Calculated properties

compound  space group  case  theory  remark  result
Sc12MnCoTe4  P-62m  at 2 GPa  GGA-PBE  -  electronic density of states near the Fermi level (within about 0.4 eV) 0.996 states/eV per atom
ZrTi2N3  P-3m1  P3m1 ordering, 33% unlike pairs  vdW-DF-cx  -  electronic density of states near the Fermi level (within about 0.4 eV) 0.373 states/eV per atom; energy per atom referenced to the P-3m1-ordered phase with 33% unlike pairs 0.002 meV/atom
VMnFe4  P-6m2  -  r²SCAN  doubtful: the average over energy may be far from the value at the Fermi level itself, and can even change the other way  electronic density of states near the Fermi level (within about 0.4 eV) 0.712 states/eV per atom; spin polarisation near the Fermi level -12.14 %
TiNbO4  P2_1  -  GGA-PBEsol  -  electronic density of states near the Fermi level (within about 0.4 eV) 0.456 states/eV per atom
WSeTe  Pm  -  optB88-vdW  -  electronic density of states near the Fermi level (within about 0.4 eV) 0.282 states/eV per atom
HfCo6Ge6  P6/mmm  -0.8% uniaxial strain along [1-100]  GGA-PBE  -  electronic density of states near the Fermi level (within about 0.4 eV) 0.735 states/eV per atom; total energy per atom referenced to zero strain 0.726 meV/atom; uniaxial tensile stress (negative in compression) -2.078 GPa
W3TiSe5Te3  P3m1  -  LAK  -  electronic density of states near the Fermi level (within about 0.4 eV) 0.244 states/eV per atom
RhIr3O8  Cmmm  +2.25% shear strain between [001] and [010]  GGA-PBEsol  -  electronic density of states near the Fermi level (within about 0.4 eV) 0.479 states/eV per atom; total energy per atom referenced to zero strain 1.829 meV/atom; shear stress 2.460 GPa
Ta3Nb2VN6  P3  +1.2% (0001) biaxial strain  GGA-PBE  -  electronic density of states near the Fermi level (within about 0.4 eV) 0.162 states/eV per atom; total energy per atom referenced to zero strain 6.300 meV/atom; average in-plane normal stress (+ tensile, − compressive) 7.407 GPa
Mo5B6  Cmmm  +3% (010) biaxial strain  LDA  -  electronic density of states near the Fermi level (within about 0.4 eV) 0.447 states/eV per atom
TaNbN2  Pmma  -  r²SCAN  -  electronic density of states near the Fermi level (within about 0.4 eV) 0.159 states/eV per atom
TiMo2ReS8  Pmm2  +1% (010) biaxial strain  PBE+D3(BJ)  -  electronic density of states near the Fermi level (within about 0.4 eV) 0.439 states/eV per atom; total energy per atom referenced to zero strain 2.368 meV/atom; average in-plane normal stress (+ tensile, − compressive) 2.289 GPa
Y3Ga8  Immm  -  GGA-PBEsol  -  electronic density of states near the Fermi level (within about 0.4 eV) 0.297 states/eV per atom
Ru3PtNi3Ge4  P3m1  -2.25% biaxial strain in (0001), no Poisson relaxation  RPBE  -  electronic density of states near the Fermi level (within about 0.4 eV) 0.671 states/eV per atom
ZrAs2  Pnma  +2.25% shear strain between [100] and [010]  GGA-PBE  -  electronic density of states near the Fermi level (within about 0.4 eV) 0.197 states/eV per atom; total energy per atom referenced to zero strain 3.114 meV/atom; shear stress 2.264 GPa
Bi8Se3Te  P3m1  -  GGA-PBE  -  electronic density of states near the Fermi level (within about 0.4 eV) 0.492 states/eV per atom